First-principles data

Crystal & Symmetry & Functional & ΔV/V (AFQMC − DFT) [%] \\
\hline
KBa$_2$IO$_6$ & Fm$\bar{3}$m & AFQMC on the volume (against r2SCAN) & -1.8 \\
SrB$_4$O$_7$ & Pmn2$_1$ & AFQMC on the volume (against r2SCAN) & -0.7 \\
Ga$_3$AlN$_4$ & Pm & AFQMC on the volume (against r2SCAN) & 0.7 \\
LiBeSb & F-43m & AFQMC on the volume (against r2SCAN) & -1.8 \\
zinc-blende CdTe & - & AFQMC on the volume (against r2SCAN) & -2.5 \\
cubic double perovskite Sr$_2$AlSbO$_6$ & - & AFQMC on the volume (against r2SCAN) & -0.2 \\
K2Mg(CO3)2 & R-3m & AFQMC on the volume (against r2SCAN+rVV10) & 1.3 \\
alpha-Al$_2$O$_3$ & R$\bar{3}$c & AFQMC on the volume (against r2SCAN) & 0.9 \\
Ba$_3$TeO$_6$ & Fm$\bar{3}$m & AFQMC on the volume (against r2SCAN) & -1.0 \\
AlBO3 & C2/m & AFQMC on the volume (against r2SCAN) & 0.1 \\
GaAlO$_3$ & R$\bar{3}$ & AFQMC on the volume (against r2SCAN) & 0.6 \\
InAl(BO$_3$)$_2$ & R$\bar{3}$ & AFQMC on the volume (against r2SCAN) & -0.4 \\